formula & space group & system & experiment & theory & remark & result \\
\hline
Ti$_{2}$Sn & P6$_{3}$/mmc & at 4 GPa & Ti2Sn (Ni2In type, P63/mmc) at ambient pressure: a = 4.653, c = 5.7 Å & r2SCAN meta-GGA & - & lattice constant a 4.683 angstrom; c-axis length 5.561 angstrom; mass density 6.743 g/cc; avg. NN distance r$_{NN}$ 2.729 angstrom; minimum first-shell distance around Sn 2.704 angstrom; maximum first-shell Sn–neighbour separation r$_{max}$ 3.040 angstrom \\
KPtO$_{6}$I & P312 & - & - & r2SCAN meta-GGA & doubtful & electron effective mass m* 2.61 mₑ \\
V$_{3}$CoIr$_{2}$ & C2/m & - & - & HSE12s & - & volume per atom 13 Å³/atom \\
B3NP2 & Imm2 & -1.5% uniaxial strain along [010] & - & PBEsol0 & - & theoretical energy gap 2.2 eV \\
Zn$_{7}$Se$_{2}$Te$_{5}$ & R3m & - & - & PBEsol0+SOC & - & volume per atom 26 Å³/atom \\
ordered Mg$_{0.5}$Zn$_{0.5}$O & P$\bar{4}$m2 & +2% uniaxial strain along [001] & - & DFT (PBEsol) & - & volume per atom 12 Å³/atom \\
SrGeNb2O8 & C2/m & -1% biaxial strain in the (001) plane & - & HSE06 hybrid DFT & - & lowest ω$_{opt}$(Γ) (< 0 if imaginary) 64.56 cm^-1 \\
ordered Ba$_{0.25}$Sr$_{0.5}$Ca$_{0.25}$O & Cmmm & -2.4% biaxial strain in the (001) plane & - & B3LYP & - & theoretical E$_{g}$^dir 4.665 eV \\
Mg$_{2}$CdSc$_{6}$In$_{3}$ & C2/m & - & - & DFT (PBEsol) & - & K$_{0}$ 67 GPa \\
ordered CoAlSi$_{0.25}$Ge$_{0.75}$ & I4mm & - & - & PBEsol+DMFT & - & largest long-lived d-shell local moment in the paramagnetic state 0.252 μB; largest instantaneous d-electron local moment 1.346 μB; quasiparticle mass enhancement 1.433 \\
MgZr$_{3}$P & Pm$\bar{3}$m & - & - & MACE-MPA-0 (machine-learned potential) & without LO-TO splitting & highest phonon wavenumber at q = 0 (without LO–TO splitting) 465 cm^-1 \\
TiP$_{2}$O$_{6}$F$_{2}$ & P$\bar{3}$m1 & -0.75% biaxial strain in the (0001) plane & - & HSE06+D3 & - & theoretical E$_{g}$^dir 4.185 eV; strain energy 1.398 meV/atom; average in-plane normal stress (+ tensile, − compressive) -1.984 GPa \\
Sn3Si11 & I-4m2 & - & - & DFT-LDA & doubtful: the gap is so narrow that the bands may be crossed or inverted & theoretical E$_{g}$^dir 0.054 eV \\
SrCu$_{5}$ & F$\bar{4}$3m & - & - & HSE06 hybrid DFT & - & lowest ω$_{opt}$(Γ) (< 0 if imaginary) 57.56 cm^-1 \\
TiSiO$_{4}$ (titanium orthosilicate) & Pnc2 & - & - & r2SCAN meta-GGA & - & hole eff. mass (directional harmonic avg.) 1.454 mₑ \\
Lu$_{3}$AuO$_{6}$ & P$\bar{1}$ & on the lattice of Lu3CuO6 & - & HSE06 hybrid DFT & - & theoretical energy gap 3.9 eV \\
Pt$_{4}$ZnCuAl$_{2}$ & Cmmm & - & - & HSEsol & without LO-TO splitting & highest phonon wavenumber at q = 0 (without LO–TO splitting) 325 cm^-1 \\
Ag3TlTiS4 & P-43m & - & - & GW (G₀W₀@r2SCAN) & - & theoretical energy gap 2.7 eV \\
BaAuGa$_{3}$ & I4mm & - & - & DFT (PBEsol) & - & in-plane ρλ product 11.52 10⁻¹⁶ Ω m²; c-axis resistivity–mean free path product 21.11 10⁻¹⁶ Ω m²; polycrystalline Poisson's ratio ν (Hill average) 0.288; longitudinal acoustic velocity (polycrystalline average) 3.618 km s⁻¹; polycrystalline transverse sound velocity 1.975 km s⁻¹; θ$_{D}$ from elastic constants 234.1 K \\
TiS & P63/mmc & -1.6% biaxial strain in the (10-10) plane & - & HISS & - & lowest ω$_{opt}$(Γ) (< 0 if imaginary) 269.8 cm^-1 \\
ordered Rb$_{0.5}$Li$_{0.5}$CuBr$_{2}$ & I222 & - & - & HSEsol & - & theoretical E$_{g}$^dir 4.383 eV; hole eff. mass (directional harmonic avg.) 1.054 mₑ; isotropic shear modulus μ (Hill approximation) 5.07 GPa; Hill Young's modulus E$_{H}$ 13.22 GPa; polycrystalline Poisson's ratio ν (Hill average) 0.304; longitudinal acoustic velocity (polycrystalline average) 2.150 km s⁻¹ \\
GaAlBAs3 & Imm2 & - & - & HSE06 hybrid DFT & - & theoretical E$_{g}$^dir 1.489 eV \\
Ba$_{2}$SrCdS$_{4}$ & P2/m & - & - & r2SCAN+SOC & - & volume per atom 28 Å³/atom \\
Ba2Ru2RhAuB4 & C222 & - & - & r2SCAN meta-GGA & - & E$_{form}$ -0.3 eV per atom \\